| crystal | space group | system | theory | remark | ionisation energy [eV] |
|---|---|---|---|---|---|
| In3NPAs (11-20) | P3m1 | 4.0-Å-thick slab | PBEsol | - | 5.4 |
| Mg2CdO3 | Immm | (010) surface, 6.7 Å film | PBE | - | 5.0 |
| Al3NPSb (010) | Cm | 7.3-Å-thick slab | PBEsol | - | 5.0 |
| Sn4Se5S3 | Cm | sheet, 2 layers | PBE+D3(BJ) | doubtful | 6.0 |